DFT results

r2SCAN run on ThTc4Ge2 [Pnnm] finished: compression modulus = 203 GPa